Calculated properties

DFT (r2SCAN) gives Mg2IrAu in No. 123 an interband ε_2 at 3 eV of 14 and an interband ε_2 at 5 eV of 4.0.
r2SCAN+rVV10 shifted to the HSE06 gap gives Cs3SrPb2Cl9 in No. 164 a long-wavelength refractive index of 1.78, a clamped-ion dielectric permittivity ε(∞) of 3.16, a refractive index at a wavelength of 589 nm of 1.83, a Δn (long-wavelength limit) of 0.001, a birefringence Δn at 589 nm of 0.001 and a V-number of 23.
DFT (r2SCAN) predicts that YPdCuGe2 in No. 119 has a L* of 74, an a* of 3, a CIE 1976 b* coordinate of 4 and a chroma in the CIE L*a*b* colour space of 5.
DFT (r2SCAN) gives Ti5Co in No. 63 an occupation n_3d per Ti atom of 3.0, an E_F-referenced center of mass of the occupied Ti 3d partial DOS of -1.26 eV, an occupation n_3d per Co atom of 7.9 and an E_F-referenced center of mass of the occupied Co 3d partial DOS of -2.07 eV.
DFT (r2SCAN) gives Ca2Ir3AgSn4 in No. 115 a calculated band-gap energy of 0.00 eV.
DFT (r2SCAN) gives Sc6C2OS3 in C2/m a PDOS(E_F) of scandium 3d orbitals per eV per atom of Sc of 0.53, a PDOS(E_F) of carbon 2p orbitals per eV per atom of C of 0.059, a PDOS(E_F) of oxygen 2p orbitals per eV per atom of O of 0.037 and a PDOS(E_F) of sulfur 3p orbitals per eV per atom of S of 0.056.
DFT (r2SCAN) gives Ag3Au6Zn in P21/m a ħω_p of 7.17 eV, a Fermi velocity v_F (rms) of 11.3 ×10⁵ m/s, a ρ_0λ product of 11.2 ×10⁻¹⁶ Ω m², a minimum unscreened plasma frequency of 6.74 eV, an ω_p,max of 7.47 eV and a resistivity–mean free path product along the best axis of 10.2 ×10⁻¹⁶ Ω m².
r2SCAN+rVV10 predicts that Sr3ScBi3 in No. 12 has a first-order pressure coefficient of the electronic gap of -45.5 meV/GPa, a calculated band-gap deformation potential dE_g/d ln V of 1.41 eV, a calculated change in the smallest direct energy gap per unit volumetric strain of 0.80 eV and a bulk modulus B of 30.9 GPa.
DFT (r2SCAN) predicts that YMgPtZn in No. 216 has a cell volume per atom of 19.1 A^3/atom.
r2SCAN+rVV10 predicts that Ca3HoSb3 in No. 9 has an E(VB) − E(VB−1) of 0.00 eV.
DFT (r2SCAN) predicts that NbVCo2 in P4/mmm has a Nb atomic magnetic moment μ(Nb) of 0.20 Bohr magnetons, a V atomic magnetic moment μ(V) of 0.52 Bohr magnetons and a Co atomic magnetic moment μ(Co) of 1.63 Bohr magnetons.
DFT (r2SCAN) predicts that Sc4NiPt2 in R-3m has a distance between the nearest scandium and platinum atoms of 2.76 angstrom and a distance between the nearest scandium and nickel atoms of 2.79 angstrom.
r2SCAN+rVV10 predicts that C13H9N3O in Cc has an E(VB) − E(VB−1) of 0.00 eV.
DFT (r2SCAN) predicts that RbPu4O12 in No. 12 has a J_s of 0.35 T.
DFT (r2SCAN) gives BaPdAl3 in No. 107 an interband ε_2 at 3 eV of 9.1 and an interband ε_2 at 5 eV of 6.4.
DFT (r2SCAN) predicts that LaZr in No. 57 has a width of the energy range where the principal components of Re ε differ in sign of 0.00 eV and an average interband contribution to Im(ε) in the 800–2500 nm range of 57.